First-principles data

1. clean Si(100)-p(2×2) (buckled dimers) + 3.4 HCl/nm², recoil ejection of H from the surface, kick along the outward normal to the H atom, which has 1 H-Si bond to the surface and lies 0.52 Å below the highest atom, 1.18 nm² cell at 0 K: r2SCAN molecular dynamics (remark: not checked against measurements) outward E_kin of H after escape (estimate for 3.722 eV recoil) 0.09 eV, outward E_kin of H after escape (estimate for 5.222 eV recoil) 1.64 eV